DFT results

With DFT (PBEsol), we obtain for CrMoB₂ (space group Amm2, #38) a volume per atom of 9.2 Å³/atom.
Calculations on Al₅N₂As₂Sb (space group Cm, #8) with PET-MAD-S 1.6 (machine-learned potential) (remark: without LO-TO splitting) yield a maximum zone-center phonon frequency (no LO-TO splitting) of 661 cm-1.